formula; space group; method; remark; ω_max(Γ) [1/cm]
Nb2MoPt; Fm-3m; DFT-HSE06; without LO-TO splitting; 217